At the r2SCAN ΔSCF on r2SCAN+rVV10 geometries level, a surface N atom (bonded to 2 Si, and to Si of the adsorbate; 0.2 Å below the adsorbate-free surface's top heavy atom) beside intact adsorbed SiCl4 on bare β-Si3N4(0001) (coverage 0.67 per nm²) (remark: its lab check passed, but had no case like this; the surface is metastable, as it has a lower form; at best metastable, as a reacted form is lower) shows a N 1s core ionization energy (relative to the vacuum level of the surface with no adsorbate, calibrated using one experimental peak) of 403.74 eV, a N 1s binding energy shift relative to the substrate peak of 1.10 eV, a N 1s BE shift from the substrate line (initial-state part only) of 1.07 eV and a ΔBE_final(N 1s) vs. substrate peak of 0.03 eV.
At the r2SCAN ΔSCF on r2SCAN+rVV10 geometries level, an N atom (in C11H24N3Zr; bonded to 2 C and Zr; N-C 1.44 to 1.45 Å, N-Zr 2.04 Å) of reacted ZrCp(NMe2)3 (turned into C11H24N3Zr (with H from the slab, on O)) on amorphous SiO₂ bearing 4.1 OH groups per square nanometer (at a coverage of 0.69/nm²) (remark: its lab check passed, but had no case like this; one small patch, and a learned potential made the glass; the surface is metastable, as it has a lower form; other products may be lower) shows a N 1s core ionization energy (relative to the vacuum level of the surface with no adsorbate, calibrated using one experimental peak) of 402.98 eV.